amorphous InGaZnO4 generated with a cooling rate of 3 K/ps, Zn atom (bonded to 4 O; 2.49 Å from the defect) at interstitial H (charge +1; as a hydroxyl; nearest metals Ga at 2.4 Å, Zn at 2.5 Å, In at 2.6 Å, In at 3.1 Å and Zn at 3.1 Å) / r2SCAN (remark: such values missed their lab check; a learned potential made the glass) / QCC C_Q for Zn-67 -32.3 MHz / electric field gradient asymmetry parameter 0.12
adsorbate-free Pt(111), Ti atom (in Cl2Ti; bonded to 2 Cl, and to 4 Pt of the surface) of the adsorbed product of the step TiCl3* → TiCl2* + Cl* (earlier: TiCl4 dissociates at its bond to Cl), surface coverage 0.94 nm⁻² / PBEsol ΔSCF on r2SCAN+rVV10 geometries (remark: not checked against measurements; the program warned about the relaxation's electronic state; the product may have lower forms; less sure for a transition metal in a compound) / work-function-corrected Ti 2p3/2 binding energy shift vs. Ti with 4 bonded Cl neighbours in TiCl4 vapour (Φ of the adsorbate-free surface added) -3.67 eV
silver on the nitrogen site in freestanding monolayer h-BN / rev-vdW-DF2 (remark: not checked against measurements) / formation energy when neutral (from fcc Ag and N2 gas) 8.27 eV
reactant-side complex (gas-phase ligand exchange, ScH2Br + SiH4 → ScH3 + SiH3Br), total electron spin 0 / PBE0-D3(BJ)//ωB97X-D3(BJ) (remark: not checked against measurements) / H − H(separated reactants) at 298 K -42.5 kJ/mol
H3PO4-assisted hydrolysis of the Si–O bond in the SiGe cluster model SiH2(GeH3)-OH in aqueous solution, microsolvated by 3 extra waters, 1 mol/L etchant, associative route / LC-ωPBE-D3(BJ)/SMD//B3LYP-D4 (remark: this method missed its lab check) / Gibbs energy of activation at 25 °C taken as the largest increase from the reactants or any preceding minimum 56.1 kJ/mol / log10 of the Eyring rate constant per bond (s⁻¹) at 25 °C and 1 M etchant 3.0
thermal atomic layer deposition of rhodium on Rh(211) from alternating pulses of Rh(hfac)(CO)2 and O3, doses: 10 Pa for 2 s then 100 Pa for 10 s, with 5 s purges, hfac: hexafluoroacetylacetonate / a mean-field microkinetic model on optB88-vdW//rev-vdW-DF2 (worse than guessing on published processes) (remark: this model missed its lab check; every site acts as a step edge in the model; the precursor already loosens a ligand as it lands; the model has no sink for the precursor's carbon, so any that stays limits growth; crowding rests on a rough rule; saturation is unsure, as dense layers rebuild the surface; no growth of Rh, with solid RhF3 favoured; that may be false, as this functional puts deposition too far uphill) / net Rh deposition per ALD cycle at 400 °C 0.00 atoms/nm²
otherwise H-covered Si(001)-2×1 with rebonded SB steps, reaction SiH2CH3* + H* → SiH2* + CH4(g) (elimination from an adsorbed fragment; the group's CH3 leaves with the other site's H) at two neighbouring rebonded atoms at a step's foot (Si-SiH2CH3 and Si-H), 4.73 nm² cell / HSE06-D3(BJ)//r2SCAN+rVV10 (remark: not checked against measurements) / energy of reaction to the separated products, best of the sites examined 0.99 eV
amorphous GaZnO_x (Ga/Zn = 5/1), O atom (bonded to 3 Ga; 2.77 Å from the defect) at interstitial H (charge -1; as a hydroxyl; nearest metals Ga at 2.5 Å, Ga at 2.5 Å, Ga at 2.5 Å, Zn at 2.6 Å and Ga at 3.2 Å) / HSE06 on r2SCAN geometries (remark: such values missed their lab check; a learned potential made the glass; metals trap two of the electrons) / ¹⁷O quadrupolar coupling constant C_Q 2.85 MHz
a-Al2O3 on a-SiO2, Al atom (bonded to 5 O at 1.77 to 2.09 Å; 4.6 Å from the defect's centre; 1.8 Å into the amorphous Al2O3 from the interface) at interstitial H (charge +1; 0.1 Å into the amorphous Al2O3 from the interface) in a stack / HSE06 ΔSCF (remark: atoms' shifts narrowly missed their lab check; one small model of the interface; includes a wider rearrangement of the stack; the frozen core made Al's shifts 12% off in test molecules) / defect-induced shift in the Al 2p binding energy of the same atom 0.60 eV
OH on S's site in free-standing monolayer SnS (puckered) / r2SCAN+rVV10+SOC (remark: such values missed their lab check) / (1+/1−) defect level above the top of the valence band 1.19 eV / (1+/1−) defect level below the bottom of the conduction band 0.60 eV / absolute (+1/-1) transition level (vacuum level = 0) -3.77 eV
La2O3 in non-crystalline form, one He atom / PBE0-D3(BJ) on r2SCAN+rVV10 geometries (remark: not checked against measurements; a learned potential made the glass; in some cells counted from a lower form of the glass, or a structure isn't fully relaxed) / median lowest-site insertion energy E_ins (5 cells, free-gas reference, negative = bound) 0.11 eV
adsorbate-free Co(0001), reaction CCTBA → CO* + C11H10Co2O5* (dissociative adsorption), slab model with a 0.84 nm² lateral cell / r2SCAN+rVV10 (remark: crowded by its periodic images) / zero-point correction to E_a from the adsorbed state -0.02 eV / ΔE_ZPE of the TS with respect to the separated reactants -0.13 eV